{"formula": "monoclinic Ga7InP5As3", "sg": "Cm, monoclinic", "case": "[010] axis strained uniaxially by +1%", "xc": "GFN1-xTB (tight binding)", "strain energy [meV/atom]": 0.642, "uniaxial stress (+ tensile, − compressive) [GPa]": 0.890}